Crystal	Case	Functional	Remark	Result
a bilayer of GaSe-type Ga2SeTe (Te-Ga-Ga-Se from the bottom) on ZrSe2 in AbC AccA stacking	sites lettered from the bottom, anions in capitals, strained to a common lattice	LDA	not checked against measurements; rough, as the gap is nearly or fully closed	valence band maximum relative to the vacuum above -5.183 eV; conduction band minimum relative to the vacuum above -5.240 eV
single TiOCl2 sheet adopting the NbOI2 crystal structure	relaxed from a polar start	PBEsol	not checked against measurements	valence band maximum relative to the vacuum above -7.594 eV; conduction band minimum relative to the vacuum above -5.615 eV
MoSSe/MoSSe bilayer (AbA BcB, bottom layer Se-Mo-S, top layer S-Mo-Se, both read upward)	at -2% biaxial strain, sites lettered from the bottom, anions in capitals	rev-vdW-DF2 with spin-orbit coupling	not checked against measurements	valence band maximum relative to the vacuum above (at Γ) -4.986 eV; share of the valence band maximum on layer 1 from the bottom 48 %; share of the valence band maximum on layer 2 from the bottom 52 %; conduction band minimum relative to the vacuum above (at 0.53 of the way from Γ to K) -4.001 eV; share of the conduction band minimum on layer 1 from the bottom 62 %; share of the conduction band minimum on layer 2 from the bottom 38 %
an antiparallel bilayer of CdI2-type ZnCl2 on PtS2 in AbC AcB stacking	sites lettered from the bottom, anions in capitals, strained to a common lattice	rev-vdW-DF2	not checked against measurements	valence band maximum relative to the vacuum above -6.323 eV; conduction band minimum relative to the vacuum above -4.591 eV
6-layer WS2 film with layer sequence AbA CaC AbA BcB AbA BcB	sites lettered from the bottom, anions in capitals	optB86b-vdW	not checked against measurements	valence band maximum relative to the vacuum above -5.352 eV; conduction band minimum relative to the vacuum above -4.281 eV
NbOI2-type NbOClBr monolayer, Cl above / Br below	relaxed from a polar start	HSE06 on r²SCAN+rVV10 geometries	not checked against measurements	valence band maximum relative to the vacuum above (at X) -6.820 eV; conduction band minimum relative to the vacuum above (at Y) -4.982 eV
2D α-In2Se3-like AlInS2Se with the bottom-to-top atomic sequence S-Al-Se-In-S	the polar form is the one with its fourfold metal below, in the reversed form with its fourfold metal above, on the polar form's lattice	HSE06 on r²SCAN+rVV10 geometries	not checked against measurements	valence band maximum relative to the vacuum above (at 0.25 of the way from Γ to M) -5.959 eV; conduction band minimum relative to the vacuum above (at Γ) -3.720 eV
SnSSe(S-Sn-Se)/GaSe in AbbA BaC stacking, SnSSe on top and its atoms listed from the bottom	sites lettered from the bottom, anions in capitals, strained to a common lattice	LDA	not checked against measurements	valence band maximum relative to the vacuum above -5.725 eV; conduction band minimum relative to the vacuum above -5.352 eV
an NbOI2-type monolayer of NbOI2	at +4% strain along the halogen-bridged axis with the other axis held, relaxed from a polar start	LDA	not checked against measurements; it has no polar well	valence band maximum relative to the vacuum above -5.346 eV; conduction band minimum relative to the vacuum above -4.861 eV